nitrogen impurity at the CSL Σ3 (112)[1-10] symmetric tilt boundary in face-centred cubic copper, one segregated atom for every 0.63 nm² of boundary by DFT-PBEsol (remark: the same calculation in r2SCAN missed its lab check) => E<sub>seg</sub> at the most stable segregation site, relative to an interstitial site in bulk Cu (negative if bound) -0.37 eV